Calculations on cubic chromium ditelluride (No. 205) with PBEsol+DMFT yield a calculated E_gap of 0.00 eV.